{"formula": "dipotassium fluorophosphate", "sg": "Pnma", "case": "+2.4% [100] uniaxial strain, lateral dimensions fixed", "xc": "r2SCAN", "m_e* [m_e]": 0.53}
{"formula": "PtFe₃B₄", "sg": "Pm", "xc": "PBEsol", "average Pt-site bond length (7 nearest neighbors) [Å]": 2.267}
{"formula": "Ti₂ZrPb₃O₉", "sg": "Pm", "xc": "PBEsol", "remark": "doubtful", "orientationally averaged effective hole mass (harmonic average) [m_e]": 0.512}
{"formula": "NbSSe", "sg": "R3m", "xc": "GFN1-xTB (tight binding)", "electronic density of states near the Fermi level (within about 0.2 eV) [states/eV per atom]": 1.437, "Fermi-surface average of v_F [10⁵ m/s]": 1.214}
{"formula": "SnSi7C8", "sg": "P3m1", "xc": "r2SCAN", "remark": "doubtful: it includes the strain energy of another functional's geometry", "enthalpy of formation [eV atom⁻¹]": -0.14}
{"formula": "Al2AsSb", "sg": "R3m", "case": "+1.2% shear strain between [0001] and [1-100]", "xc": "HSE06@PBE", "theoretical smallest direct gap [eV]": 1.074}
{"formula": "AuAlO2", "sg": "R-3m", "xc": "PBE", "volume [A^3/atom]": 11.3}
{"formula": "hafnium germanate", "sg": "P-4m2", "xc": "PBE+U", "m_e* [m_e]": 0.24}
{"formula": "K2PtC2", "sg": "P-3m1", "xc": "GW (G₀W₀@PBEsol)", "theoretical energy gap [eV]": 1.35}
{"formula": "MoHfTa₂Se₈", "sg": "P3m1", "xc": "PBE+D3(BJ)", "electronic density of states near the Fermi level (within about 0.4 eV) [states/eV per atom]": 0.434}
{"formula": "dicesium tin hexaiodide", "sg": "Fm-3m", "xc": "HSEsol", "theoretical energy gap [eV]": 0.63}
{"formula": "BiSn", "sg": "I-4m2", "case": "biaxially strained by +2.4% in the (100) plane", "xc": "PBE", "volume [A^3/atom]": 32.5}
{"formula": "In₃AuNi₂", "sg": "Cmmm", "case": "uniaxially strained by +2% along [010]", "xc": "PET-OMat-S (machine-learned potential)", "volume [A^3/atom]": 19.4}
{"formula": "NiPtZn₄Li₂", "sg": "R-3m", "xc": "PBE", "electronic density of states near the Fermi level (within about 0.2 eV) [states/eV per atom]": 0.344}
{"formula": "SnSbCl", "sg": "P3m1", "xc": "rVV10", "theoretical energy gap [eV]": 0.00}
{"formula": "NiCs₄O₃", "sg": "P-1", "xc": "PBE+U", "enthalpy of formation [eV atom⁻¹]": -1.23}
{"formula": "InScO₃", "sg": "R3c", "case": "biaxially strained by -3% in the (0001) plane", "xc": "PBE0", "theoretical smallest direct gap [eV]": 5.109}
{"formula": "SnSeTe", "sg": "P3m1", "case": "lattice parameters set to PtSeTe values", "xc": "rev-vdW-DF2", "electronic density of states near the Fermi level (within about 0.2 eV) [states/eV per atom]": 0.398}
{"formula": "NbHfCN", "sg": "P4/mmm", "case": "biaxially strained by +1.5% in the (001) plane", "xc": "PBEsol", "perpendicular strain ε_⊥ along the (001) normal [%]": -0.633}
{"formula": "LiCuS", "sg": "F-43m", "case": "at 8 GPa", "measured": "LiCuS (phase not stated): optical gap 2.0 eV (assuming indirect transition, sputtered film, optical transmission and reflection)", "xc": "GW (G₀W₀@PBE)", "theoretical energy gap [eV]": 1.84}
{"formula": "NiCo₃Fe", "sg": "Cm", "case": "-2.25% biaxial strain in (001), no Poisson relaxation", "xc": "EAM (force field)", "strain-induced change in total energy [meV per atom]": 14.08, "average in-plane normal stress (+ tensile, − compressive) [GPa]": -9.685}
{"formula": "Pb₂Nb₃Ta₃", "sg": "R32", "xc": "r2SCAN+rVV10", "remark": "doubtful: it includes the strain energy of another functional's geometry", "enthalpy of formation [eV atom⁻¹]": 0.12}
{"formula": "GaMg₃P", "sg": "Pm-3m", "xc": "PBEsol", "bulk modulus B_0 [GPa]": 45}
{"formula": "platinic oxide", "case": "isolated sheet, biaxially strained in plane by +1.6%", "xc": "LDA", "valence band maximum below the vacuum level [eV]": 7.02}